## rhombohedral ScSb3Te6 [R-3m, No. 166], temperature: 900, bands: hse06, doping: 19
Boltzmann transport in two models of scattering (r2SCAN's bands fitted to HSE06's, with spin-orbit coupling) results
two-signed Seebeck coefficient at 900 K: 183 μV/K

## CdGa4Sb4S [R3m], temperature: 900, bands: hse06, doping: 19
Boltzmann transport in two models of scattering (r2SCAN's bands fitted to HSE06's, with spin-orbit coupling) results
two-signed Seebeck coefficient at 900 K: -96 μV/K